Calculated properties

When a free-standing (101) film of 6 cation layers cut from tetragonal (P42/nmc) ZrO2 (indexed on a 3.6 × 3.6 × 5.2 Å cell, bare, doped with 2 Ga for Zr and 1 O vacancy per 45 Å² cell, dopants in the outermost cation layer) is calculated with r²SCAN+rVV10 (remark: not checked against measurements), the ⟨ECoN⟩ of Ga is 4.35, the mean distance from Ga to its bonded neighbours is 1.905 Å, the avg. Ga partial charge (Bader) is 1.91 e, the closest Ga···Ga contact distance is 2.95 Å, the d_min(Ga–V_O) is 1.91 Å and the mean change in the vectors of bonds distant from the dopant sites is 0.02 Å.